First-principles data

Q: What does RPBE//rev-vdW-DF2 give for c-C(CH2CH3)CH2CH2CHCH/Ru(10-15) (remark: the same calculation in rev-vdW-DF2 missed its lab check)?
A: The formation energy referenced to gas-phase CH4 and H2 is 6.40 eV.

Task: estimate the rev-vdW-DF2//r2SCAN+rVV10 result for HF on wurtzite-type ZnO(10-10) bearing 3.0 singly coordinated OH, 3.0 bridging OH and 3.0 molecular H2O per nm² (coverage 0.75 per nm², reacted: split into F (unbound) and H (on O), 1 F-H bond opened) (remark: not checked against measurements; other products may be lower).
Answer: reactive adsorption energy from the gas (negative if exothermic) -0.86 eV

Task: estimate the r2SCAN ΔSCF result for a Ga atom (neighbours O at 1.83, 1.83 and 1.86 Å; H at 1.64 Å; nearest metal Zn at 3.09 Å; 1.64 Å from the defect) at an O vacancy holding two H (charge +2; as one H on metal and a hydroxyl; the missing O was bonded to 1 Ga and 2 Zn; nearest metals Ga at 2.1 Å, Zn at 2.2 Å, Zn at 2.5 Å, Zn at 3.3 Å and Ga at 3.9 Å) in low-density a-InGaZnO4 model with ρ = 5.53 g·cm⁻³ (remark: not checked against measurements; a learned potential made the glass; without the cell's charged background, about 0.2 eV higher per unit of positive charge).
Answer: Ga 2p core-level shift (CLS) from the mean Ga binding energy in the pristine film -0.03 eV

Task: estimate the dielectric-dependent range-separated hybrid r2SCAN result for complex of P_Se and an adjacent in-plane V_Se in a free-standing 2H-phase WSe2 monolayer (remark: such values missed their lab check).
Answer: transition level ε(0/-1) measured from the VBM 0.94 eV, transition level ε(0/-1) measured down from the CBM 1.64 eV and vacuum-referenced (0/-1) charge transition level -4.83 eV

Q: What does rev-vdW-DF2 give for the reaction CHNH* → CH* + NH* on Si-terminated C49-TiSi2(021) (axes a < c < b) (remark: not checked against measurements)?
A: The surface reaction energy ΔE, each adsorbate in its own cell is -1.24 eV.

Q: What does HSE06 on r2SCAN+rVV10 geometries give for Hf0.5Zr0.5O2:Y (6.25 cat%) in the monoclinic P21/c phase with compensating V_O on 1.56% of sites (coherent with the (001) plane of the polar phase at -1% biaxial strain, in its own most stable orientation, one SQS supercell (Hf15Zr15Y2O63)) (remark: not checked against measurements)?
A: The calculated band gap (counting any defect levels) is 5.3 eV.

Q: What does PBE0-D3(BJ)/SMD//B3LYP-D4 give for the aqueous cleavage of the Si-H bond of Si(OSiH3)3-H (a cluster model of silicon's native oxide) by HF with acetic acid (associative route in 1 M pre-associated etchant with 3 extra explicit solvent waters) (remark: this method missed its lab check)?
A: The Gibbs free energy barrier at 25 °C (largest rise from the reactants or any preceding minimum) is 76.9 kJ/mol and the base-10 logarithm of the per-bond Eyring rate in s⁻¹ at 25 °C and a pre-associated etchant concentration of 1 mol L⁻¹ is -0.7.

Task: estimate the HSE06-D3//r2SCAN+rVV10 result for atomic F adsorbed on hydroxylated α-Al2O3(1-102), with 4.1 terminal OH and 4.1 bridging OH per nm² (coverage of 0.82 nm⁻²) (remark: not checked against measurements; a bond of the surface opens).
Answer: energy of adsorption, negative when adsorption is favorable -2.96 eV and adsorption energy using one-half the total energy of free F2 as the zero -2.19 eV

Task: estimate the HSE06+rVV10 on r2SCAN+rVV10 geometries result for one Al atom on a free-standing InSe monolayer missing one Se atom from its upper face (remark: not checked against measurements; a lower state that displaces an atom of the sheet isn't counted).
Answer: penetration barrier through the sheet from the most stable site 1.68 eV

Task: estimate the scalar-relativistic r2SCAN result for a free pair of neutral cadmium and hafnium atoms (lowest-energy electronic state found).
Answer: energy of the second-lowest electron configuration found relative to the lowest at r = 2.8 Å 0.17 eV

Task: estimate the transition-state theory on r2SCAN+rVV10 result for the reaction [C5HF6O2]* + Ru(tmm)(CO)3 → [C5HF6O2]Ru(tmm)(CO)2* + CO (Ru(tmm)(CO)3 = tricarbonyl(trimethylenemethane)ruthenium) at a full inhibitor layer of hexafluoroacetylacetone (enol) (bound by Hhfac → C5HO2F6* + ½ H2; 2.8 per nm²) on pristine (100) surface of TiN (1.78 nm² slab cell, gas phase at 10 Pa) (remark: not checked against measurements; from a constrained structure, not a true saddle; its electronic state is in doubt; the final products' energy is unknown; with estimated vibrations).
Answer: log10(r_net / s⁻¹) per site at 150 °C, competing reactions neglected -63.1, log10(r_net / s⁻¹) per site at 250 °C, competing reactions neglected -51.5 and log10(r_net / s⁻¹) per site at 350 °C, competing reactions neglected -43.6

Q: What does rev-vdW-DF2 give for *CH3C(CH)CH3 → *CH3C(C)CH3 + *H over Mo(110)?
A: The length of the breaking C-H bond in the transition state is 1.67 Å, the magnitude of the imaginary frequency at the transition state in the rigid-slab approximation is 849 cm⁻¹, the net charge on the adsorbate at the saddle point (Bader partitioning) is -0.99 e and the E_ZPE(TS) − E_ZPE(IS) is -0.12 eV.